DFT results

Q: What does r²SCAN give for MnPd₂Pt (space group P4/mmm, no. 123)?
A: The bulk modulus B0 is 181 GPa.

Q: What does r²SCAN+rVV10 give for La6Ge2Sb3Te (space group C2/m)?
A: The occupied Te 5s band center relative to the Fermi level is -11.26 eV, the Te 5p orbital occupancy per atom is 4.5 and the occupied Te 5p band center relative to the Fermi level is -3.04 eV.